Task: estimate the r2SCAN meta-GGA result for La3Au4 [R-3].
Answer: crystal density 11.11 g cm⁻³, formation energy with respect to competing phases -10 meV atom⁻¹, E_coh 4.54 eV atom⁻¹ and electronic density of states at the Fermi level N(E_F) 0.72 per eV per atom

Task: estimate the r2SCAN meta-GGA result for stannite-type CuMn2InSe4 [I-42m].
Answer: calculated bandgap energy 1.18 eV

Q: What does HSE06 hybrid DFT give for the cesium copper gold sulfide CsCuAu₂S₂ [Cmcm]?
A: The calculated bandgap energy is 2.95 eV.

Task: estimate the DFT (PBEsol) result for Ca₂BN₂Cl [Pnma].
Answer: magnetic moment 0.00 Bohr magnetons per atom

Q: What does r²SCAN+U give for the scandium oxide Sc₂O₃ [R3̄c]?
A: The formation enthalpy is -3.91 eV atom⁻¹.
In the lab, Sc2O3 (Ia-3) shows a formation enthalpy of -1910.6 kJ/mol, or -3.9604 eV/atom.

Task: estimate the r2SCAN meta-GGA result for the magnesium ruthenium silicide MgRu₂Si₂ [I4/mmm].
Answer: volume 15.7 Å^3/atom

Task: estimate the r²SCAN+rVV10 result for Pb₂SiO₄ [C2].
Answer: magnetic moment 0.00 Bohr magnetons per atom

Q: What does HSE06 hybrid DFT give for the rubidium silver lutetium iodide Rb₂AgLuI₆ [Fm3̄m]?
A: The calculated E_g^dir is 3.22 eV, the crystal density is 4.66 g cm⁻³ and the formation energy with respect to competing phases is 45 meV atom⁻¹.

Q: What does r²SCAN+U+rVV10 give for the rubidium vanadium chloride RbVCl₃ [P6₃/mmc]?
A: The magnetic moment is 0.00 Bohr magnetons per atom.

Task: estimate the HSE06 hybrid DFT result for K4Lu6CdO12 [P2/m].
Answer: crystal density 7.19 g cm⁻³ and formation energy with respect to competing phases 46 meV atom⁻¹

Task: estimate the HSE06 hybrid DFT result for Cs₂Ta₃I₅Cl₄ [C2/m].
Answer: calculated E_g^dir 1.91 eV and calculated SOC-corrected band gap 1.78 eV

Task: estimate the r²SCAN+rVV10 result for K₃Na₂Se₄I [R3̄m].
Answer: volume 32.3 Å^3/atom